Simulation summary

| formula | symmetry | case | theory | result |
|---|---|---|---|---|
| tetragonal CuAgHf2 | P4mm, No. 99 | - | r²SCAN | density 12.18 g/cm³; mean distance to the nearest neighbour 2.791 Å; lattice constant a 3.339 Å; lattice constant c 6.464 Å; mean distance from the Hf site to its 14 nearest neighbours 3.096 Å |
| rhombohedral GeAs2Te4 | R-3m, No. 166 | uniaxial strain ε = -2.4% along [1-100] | rVV10 | lowest optical phonon at the zone centre (negative if imaginary) -71.87 cm⁻¹ |